DFT results

formula  symmetry  theory  remark  ΔE_mix vs. C2/m Na₂Pb₂S₃ and C2/m Li₂Pb₂S₃ [meV per atom]
NaLiPb₂S₃  Cm  DFT (r2SCAN)  doubtful: the cell and its end members may not have kept one structure  17.44